Computed values

HSE06 hybrid DFT predicts that Cr$_{2}$S$_{4}$Zr(001) (space group C2/m) (10.8 Å film) has a density of states within about 0.2 eV of the Fermi level of 0.286 states/eV per atom, a spin polarisation near the Fermi level of 44.40 % and a largest spin moment on one atom of 3.297 μB.
HSE06+D3(BJ) predicts that a two-dimensional structure of Se$_{4}$SnTa (space group C2/m) (3 layers) has a density of states within about 0.2 eV of the Fermi level of 0.350 states/eV per atom.